First-principles data

CrNaCs2Cl6 (space group Fm-3m) by r2SCAN+U+rVV10 -> formation energy -2.0 eV per atom
La7SbBr12 (space group R-3) by r2SCAN+rVV10 -> mean Bader atomic volume of lanthanum 24.5 Å^3, mean Bader atomic volume of antimony 40.5 Å^3, mean Bader atomic volume of bromine 40.1 Å^3